{"formula": "Co3 Cu1", "sg": "Pmmn", "xc": "HSE06", "remark": "doubtful: the cell isn't fully relaxed", "DOS near EF (about ±0.4 eV) [states/eV per atom]": 0.390, "DOS spin polarization near EF [%]": -35.97, "highest spin moment of any atom [μB]": 2.121}
{"formula": "Ag1 Cu1 Si2 Sr1", "sg": "I4̄m2", "case": "Cd(Ag) center, 1 of 5 replaced", "xc": "HSE06", "DOS near EF (about ±0.4 eV) [states/eV per atom]": 0.251}
{"formula": "YbAl2", "sg": "Fd-3m", "case": "Ni substituting for Al, 1 in 16", "xc": "r²SCAN+rVV10", "DOS near EF (about ±0.4 eV) [states/eV per atom]": 2.945}
{"formula": "Al1 O1 Ti3", "sg": "Cmcm", "case": "V(Al)⁰ center, 30-atom host supercell", "xc": "HISS", "remark": "doubtful: the average over energy may be far from the value at the Fermi level itself, and can even change the other way", "DOS near EF (about ±0.4 eV) [states/eV per atom]": 0.434}
{"formula": "Nb3 Ta1 Zn4", "sg": "I4mm", "xc": "HSE06", "DOS near EF (about ±0.4 eV) [states/eV per atom]": 0.653, "frequency of the highest optical mode at Γ in the computed cell [cm-1]": 230.4, "E_mix (ref. TaZn and NbZn, both P4/nmm) [meV per atom]": -0.877}
{"formula": "Co5 Cu3", "sg": "Fmm2", "case": "Co(Cu)⁰ center (site 2 of 2), 32-atom host supercell", "xc": "r2SCAN", "DOS near EF (about ±0.4 eV) [states/eV per atom]": 0.769, "DOS spin polarization near EF [%]": -64.26, "total spin magnetic moment of the cell [μB]": 38.84, "highest spin moment of any atom [μB]": 1.979}
{"formula": "Ge1 Pt2 Si1", "sg": "Pmc2₁", "xc": "HISS", "DOS near EF (about ±0.4 eV) [states/eV per atom]": 0.190}
{"formula": "Ge1 La2 Zn1", "sg": "Fm3̄m", "case": "Zn(La)⁰ center, 32-atom host supercell", "xc": "vdW-DF2", "remark": "doubtful: the average over energy may be far from the value at the Fermi level itself, and can even change the other way", "DOS near EF (about ±0.4 eV) [states/eV per atom]": 0.776}
{"formula": "C1 In5 N1 P3", "sg": "Cm", "xc": "vdW-DF-cx", "DOS near EF (about ±0.4 eV) [states/eV per atom]": 0.461}
{"formula": "wolfram", "xc": "PBEsol", "DOS near EF (about ±0.4 eV) [states/eV per atom]": 0.472}
{"formula": "Ag2 Ba1 Sr1 Zn2", "sg": "P3̄m1", "case": "V(Ag)⁰ center, 24-atom host supercell", "xc": "r2SCAN", "DOS near EF (about ±0.4 eV) [states/eV per atom]": 0.656}
{"formula": "Ca3 Ga3 Ge2 Pd1", "sg": "P31m", "case": "Ge(Pd)⁰ center, 54-atom host supercell", "xc": "PBEsol", "DOS near EF (about ±0.4 eV) [states/eV per atom]": 0.267}
{"formula": "NbMnRh6", "sg": "P4/mmm", "case": "neutral Mn vacancy, 32-atom cell", "xc": "r²SCAN+rVV10", "DOS near EF (about ±0.4 eV) [states/eV per atom]": 0.919, "DOS spin polarization near EF [%]": 8.26, "total spin magnetic moment of the cell [μB]": 11.69, "highest spin moment of any atom [μB]": 3.969}
{"formula": "Mg6 Sr1 Zn4", "sg": "P6̄m2", "case": "Al(Mg) center (12-fold site), 1 of 18 replaced", "xc": "r2SCAN", "DOS near EF (about ±0.4 eV) [states/eV per atom]": 0.339}
{"formula": "Pt1 Si1 Zr1", "sg": "P6₃mc", "case": "Cu(Pt) center, 1 of 12 replaced", "xc": "mBEEF", "DOS near EF (about ±0.4 eV) [states/eV per atom]": 0.285}
{"formula": "In1 Pb1 Rh3 S2", "sg": "R3̄m", "case": "Rh(S)⁰ center, 28-atom host supercell", "xc": "PBEsol", "DOS near EF (about ±0.4 eV) [states/eV per atom]": 0.422}
{"formula": "Ba2 O10 Ru3", "sg": "P1̄", "case": "V(O)⁰ center (site 2 of 4), 30-atom host supercell", "xc": "HSE06", "DOS near EF (about ±0.4 eV) [states/eV per atom]": 0.234}
{"formula": "N2 Sc3 Sn1", "sg": "P6₃/mmc", "case": "C(N) center, 1 of 12 replaced", "xc": "r2SCAN", "DOS near EF (about ±0.4 eV) [states/eV per atom]": 0.254}
{"formula": "Mg5 Ni1", "sg": "P6̄2m", "xc": "MN12-SX", "DOS near EF (about ±0.4 eV) [states/eV per atom]": 0.349}
{"formula": "La3Sn4Bi", "sg": "I4/mcm", "case": "Mg substituting for Sn, 1 in 16", "xc": "HSE06", "DOS near EF (about ±0.4 eV) [states/eV per atom]": 0.457}
{"formula": "MgIn9Ga2", "sg": "P4/mmm", "case": "neutral In vacancy (site 3 of 4), 24-atom cell", "xc": "r2SCAN", "DOS near EF (about ±0.4 eV) [states/eV per atom]": 0.442}
{"formula": "Rh3 W1", "sg": "P6₃/mmc", "xc": "PBEsol", "DOS near EF (about ±0.4 eV) [states/eV per atom]": 0.689}
{"formula": "Ga1 In9 Sn2", "sg": "P4/mmm", "case": "V(Sn)⁰ center, 24-atom host supercell", "xc": "vdW-DF-cx", "DOS near EF (about ±0.4 eV) [states/eV per atom]": 0.485}
{"formula": "Ge3 La1 Ti1", "sg": "P6₃/mmc", "case": "Gd(La) center, 1 of 6 replaced", "xc": "HSEsol", "DOS near EF (about ±0.4 eV) [states/eV per atom]": 0.217, "DOS spin polarization near EF [%]": -0.14, "total spin magnetic moment of the cell [μB]": 7.013, "highest spin moment of any atom [μB]": 7.104}
{"formula": "O1 Te1 Y1", "sg": "Cmce", "xc": "r2SCAN", "DOS near EF (about ±0.4 eV) [states/eV per atom]": 0.186}
{"formula": "Au1 Ga5 Ti6", "sg": "Immm", "xc": "PBEsol", "DOS near EF (about ±0.4 eV) [states/eV per atom]": 0.837}
{"formula": "iron distannide", "sg": "Fmmm", "case": "Be(Sn) center (site 1 of 2), 1 of 24 replaced", "xc": "r²SCAN+rVV10", "DOS near EF (about ±0.4 eV) [states/eV per atom]": 0.411, "DOS spin polarization near EF [%]": -0.09, "total spin magnetic moment of the cell [μB]": 0.278, "highest spin moment of any atom [μB]": 2.535}
{"formula": "Hf1 Pt12 Sc3", "sg": "P4/mmm", "case": "V(Pt)⁰ center (site 1 of 5), 32-atom host supercell", "xc": "LAK", "DOS near EF (about ±0.4 eV) [states/eV per atom]": 0.525}
{"formula": "Ir1 Rh1 Y2", "sg": "P4/mmm", "case": "V(Ir)⁰ center, 32-atom host supercell", "xc": "PBEsol", "DOS near EF (about ±0.4 eV) [states/eV per atom]": 0.477}
{"formula": "Fe1 Mn1 Ni2 Pt2", "sg": "P1", "xc": "r2SCAN", "remark": "doubtful", "DOS near EF (about ±0.4 eV) [states/eV per atom]": 0.928, "highest spin moment of any atom [μB]": 3.781}
{"formula": "Pt1 Pu2", "sg": "Pnma", "xc": "LDA", "DOS near EF (about ±0.4 eV) [states/eV per atom]": 3.486, "DOS spin polarization near EF [%]": 78.92, "highest spin moment of any atom [μB]": 4.996}
{"formula": "In2 Sc9 Zr1", "sg": "P4/mmm", "case": "Hf(Sc) center (site 1 of 4), 1 of 18 replaced", "xc": "WC", "DOS near EF (about ±0.4 eV) [states/eV per atom]": 1.390}